First-principles data

tetragonal MgRuCo2C (P4/mmm, tetragonal), neutral Mg vacancy (VMg), 30-atom supercell, elemental reference states by BEEF-vdW (remark: doubtful: it includes the strain energy of another functional's geometry) -> formation enthalpy 2.77 eV
hexagonal TaCrGaC (P-6m2, hexagonal), neutral Ga-on-Cr antisite defect (GaCr), 32-atom supercell, elemental reference states by r2SCAN meta-GGA -> formation enthalpy 2.00 eV
GeSi15 (R3), neutral Si vacancy (site 1 of 7), 32-atom cell, Si-rich by HSE06 hybrid DFT (remark: doubtful: it includes the strain energy of another functional's geometry) -> formation enthalpy 2.56 eV
Pt6Ge3Si (C2/m), neutral Pt vacancy (next to 3 Ge, 4 Pt and 2 Si), 30-atom cell, from the pure elements by r2SCAN meta-GGA -> formation enthalpy 1.01 eV
Ca3TaN3 (Cmcm), neutral Ta interstitial, 28-atom cell, from the pure elements by r2SCAN meta-GGA -> formation enthalpy 5.47 eV
Sn3Si13 (Cm), neutral Li interstitial, 32-atom cell, Si-rich by r2SCAN meta-GGA -> formation enthalpy 0.26 eV
cubic K4H3F (Pm-3m, cubic), neutral F vacancy (VF), 32-atom supercell, elemental reference states by DFT (PBEsol) -> formation enthalpy 5.97 eV
tetragonal Y2ZrN3 (I4/mmm, tetragonal), neutral Zr vacancy (VZr), 30-atom supercell, elemental reference states by DFT (PBEsol) -> formation enthalpy 4.59 eV
tetragonal YPd5Ga (P4/mmm, tetragonal), neutral Y vacancy (VY), 28-atom supercell, elemental reference states by DFT (PBEsol) -> formation enthalpy 5.76 eV
Ru5Si3 (P63/mcm), neutral Si vacancy, 32-atom cell, Si-rich by r2SCAN meta-GGA -> formation enthalpy 2.87 eV
trigonal HfPtPd2Te8 (P3m1, trigonal), neutral Te self-interstitial (Te_i), 36-atom supercell, elemental reference states by r2SCAN-L (remark: doubtful: it includes the strain energy of another functional's geometry) -> formation enthalpy 1.13 eV
tetragonal MgLa2YO (P4/mmm, tetragonal), neutral Y-on-Mg antisite defect (YMg), 40-atom supercell, elemental reference states by r2SCAN meta-GGA -> formation enthalpy 0.46 eV